Computed values

Crystal & Space group & Case & Theory & Result & measured \\
\hline
CdMg3S2Te2 & Pm & -0.75% biaxial strain in the (001) plane & HISS & calculated band-gap energy 2.19 eV & - \\
cubic IrAsTe & P213 & - & r2SCAN meta-GGA & unit-cell edge length a 6.205 Å; ρ 10.97 g cm⁻³; average nearest-neighbor distance ⟨dNN⟩ 2.552 Å & IrAsTe (pyrite-type derivative): density 11.19 g/cm³ (298 K, X-ray density) \\
rhombohedral NaSc2BiO6 & R3 & at 8 GPa & PET-MAD-S 1.6 (machine-learned potential) & mean atomic volume 12.0 Å3/atom & - \\
ScAgF4 & P4/mmm & - & r2SCAN meta-GGA & static k value 12.7 & - \\